{"formula": "amorphous InGaZnO4 of low density (5.53 g/cm³)", "case": "O atom (bonded to 1 In, 1 Ga and 1 Zn; 3.76 Å from the defect) at interstitial H (charge -1; as H on metal; nearest metals In at 1.8 Å, In at 2.3 Å, Ga at 3.2 Å, Zn at 3.5 Å and Ga at 3.5 Å)", "xc": "DFT (r2SCAN)", "remark": "such values missed their lab check; a learned potential made the glass; usually not the lowest form at this charge", "C_Q (e²qQ/h) of ¹⁷O [MHz]": 5.54, "electric-field-gradient (EFG) asymmetry η": 0.51}